Crystal	Case	Functional	Remark	Result
non-crystalline SiO2 with 4.1 surface OH per nm²	reaction O-H* + O-Zr(NMe2)3* → (O)2Zr(NMe2)2* + HNMe2 (later ligand exchange; following O-H* + Zr(NMe2)4 → O-Zr(NMe2)3* + HNMe2; the grafted Zr is bonded to one O of the surface), 1.45 nm² surface cell	HSE06-D3(BJ)//r2SCAN+rVV10	r2SCAN+rVV10 missed its lab check on barriers; may be largely strain; one patch of a glass that a learned potential made; other bonds change too	reverse reaction barrier relative to the adsorbed product state 1.82 eV; overall barrier height, largest energy difference between any state and a later, higher one, counting desorption 0.78 eV
a Ge dangling bond (backed by two Si and one Ge) near the interface of SiO2 on relaxed Si0.5Ge0.5(001)	0.9 Å into the Si0.5Ge0.5 from interface 1, total charge +1, reaction: Ge-H + H on an anion → bare Ge + H2	r2SCAN meta-GGA	one path at one site in one model; the same calculation in HSE06 missed its lab check	reverse activation energy 0.52 eV
a Si dangling bond (backed by two Si and one O) near the interface of HfO2/SiO2 on Si(001)	0.5 Å into the Si from interface 4, the lower (001) face of Si against SiO2, total charge 0, reaction: Si-H + H2O → Si-OH + H2	HSE06 hybrid DFT	one path at one site in one model; the products have a lower arrangement; not checked against measurements	reverse activation energy 1.40 eV
trivalent silicon center bonded to one Si and two O atoms near the interface in SiO2-covered Si0.75Ge0.25(110) strained to match Si	1.4 Å into the amorphous SiO2 from interface 1, total charge 0, reaction: Si-H + HF → Si-F + H2	RPBE	one path at one site in one model; the products have a lower arrangement; not checked against measurements	reverse activation energy 1.82 eV; reaction energy -0.34 eV
a Ga dangling bond (backed by three N) near the interface of Si3N4 on the polar faces of Al0.25Ga0.75N	0.6 Å into the Al0.25Ga0.75N from interface 1, the metal face, (0001), of Al0.25Ga0.75N against Si3N4, total charge 0, reaction: Ga-H + HF → Ga-F + H2	r2SCAN+rVV10	one path at one site in one model; the bonds that change differ from those named; a doubtful saddle; no saddle lies above both ends; not checked against measurements	reverse activation energy 2.51 eV
N dangling bond bonded to two Si and one Ga, close to the interface of Si3N4 on polar GaN faces	1.3 Å into the amorphous Si3N4 from interface 1, the Ga face, (0001), of GaN against Si3N4, total charge +1, reaction: N-H + H on an anion → bare N + H2	HISS	one path at one site in one model; the bonds that change differ from those named; the end is hardly a minimum; more than one step, with one saddle converged; a lower spin state wasn't relaxed; no saddle lies above both ends; not checked against measurements	reverse activation energy 0.00 eV
•Ge≡O3 defect near the GeO2/Ge(001) interface	3.7 Å into the amorphous GeO2 from interface 2, total charge 0, reaction: Ge-H + H′2 → Ge-H′ + HH′	RPBE	one path at one site in one model; the products have a lower arrangement; not checked against measurements	reverse activation energy 2.78 eV; reaction energy 0.54 eV
Ge(001)-(2×1):H surface, apart from the reacting sites	reaction GeH4(g) → GeH3* + H* (dissociative adsorption; GeH3 goes to the Ge atom and H to the Sn atom) at the two atoms of one dimer (bare Ge and bare Sn), 2.56 nm² surface cell	RPBE//r2SCAN+rVV10	r2SCAN+rVV10 missed its lab check on barriers; other bonds change too; the product isn't quite the equation's	reverse activation energy 0.58 eV